DFT results

With r2SCAN molecular dynamics, we obtain for the recoil ejection of Si from the surface of Cl-Si(111) with one Si-Cl bond on each topmost Si atom (outward kick perpendicular to the surface on the Si atom (4 Si-Si surface bonds, 2.83 Å below the top atom), 1.15 nm² supercell at 0 K, one trajectory after 14.1 eV recoil) a kinetic energy of the Si along the normal (at 5.56 fs) of 12.85 eV, a kinetic energy of the Si along the normal (at 11.5 fs) of 11.01 eV, a kinetic energy of the Si along the normal (at 16.82 fs) of 9.45 eV, a kinetic energy of the Si along the normal (at 23.93 fs) of 6.99 eV, a kinetic energy of the Si along the normal (at 32.14 fs) of 5.53 eV and a kinetic energy of the Si along the normal (at 39.62 fs) of 4.97 eV.